Simulation summary

We ran DD-PBE0 on HSE06 geometries on the point defect Cd_In in bixbyite indium(III) oxide in Ia-3 (charge 0, spin 1/2, on the In site with 6 O at a mean 2.19 Å, about C2 symmetry, nucleus: In with 6 O at 2.13 to 2.20 Å, 4.14 Å from the atom with the most spin, mean of 2 alike) and found that its indium-115 quadrupole coupling constant eQV_zz/h is 153 MHz and its net spin within the atom's Voronoi cell is -0.001 electrons.